DFT-r2SCAN run on HgCd3SeTe3 [R3m] finished: ρ_calc = 6.144 g/cm³, ⟨d_NN⟩ = 2.771 Å, a = 4.576 Å, unit-cell parameter c = 44.69 Å, ⟨d⟩ from the Hg site to its 4 NNs = 2.775 Å
DFT-PBEsol run on Hf3P4 [R-3m] finished: ρ_calc = 9.091 g/cm³, ⟨d_NN⟩ = 2.561 Å, a = 3.723 Å, unit-cell parameter c = 30.10 Å, average Hf-site bond length (first coordination sphere) = 2.613 Å
DFT-PBEsol run on NbPd [Pmma, no. 51] finished: ρ_calc = 10.48 g/cm³, ⟨d_NN⟩ = 2.774 Å, a = 4.553 Å, cell parameter along the b axis = 2.777 Å, unit-cell parameter c = 4.998 Å, ⟨d⟩ from the Nb site to its 12 NNs = 2.822 Å
DFT-r2SCAN run on CdZn₃W₄O₁₆ [P2, no. 3] finished: ρ_calc = 7.914 g/cm³, ⟨d_NN⟩ = 1.874 Å, a = 6.816 Å, cell parameter along the b axis = 5.783 Å, unit-cell parameter c = 6.925 Å, conventional unit cell angle β = 92.40 °
DFT-r2SCAN run on Ba₃SrO₈ [Immm, no. 71] finished: ρ_calc = 5.438 g/cm³, ⟨d_NN⟩ = 1.875 Å, a = 5.304 Å, cell parameter along the b axis = 6.819 Å, unit-cell parameter c = 10.60 Å, mean Ba–neighbor distance (10 nearest neighbors) = 2.754 Å
DFT-r2SCAN run on Ag₇AuSn₂Sb₂ [Fmm2, no. 42] finished: ρ_calc = 9.530 g/cm³, ⟨d_NN⟩ = 2.839 Å, a = 8.525 Å, cell parameter along the b axis = 8.554 Å, unit-cell parameter c = 13.70 Å, mean Ag–neighbor distance (9 nearest neighbors) = 2.948 Å
DFT-r2SCAN run on TiAgIn [P6₃/mmc, no. 194] finished: ρ_calc = 8.051 g/cm³, ⟨d_NN⟩ = 2.782 Å, a = 4.674 Å, unit-cell parameter c = 5.900 Å, ⟨d⟩ from the Ag site to its 11 NNs = 2.950 Å
DFT-HSE06 run on Sr4ZnCdP2As2 [Pm] finished: ρ_calc = 4.220 g/cm³, ⟨d_NN⟩ = 2.658 Å, a = 7.724 Å, cell parameter along the b axis = 4.265 Å, unit-cell parameter c = 9.216 Å, conventional unit cell angle β = 106.5 °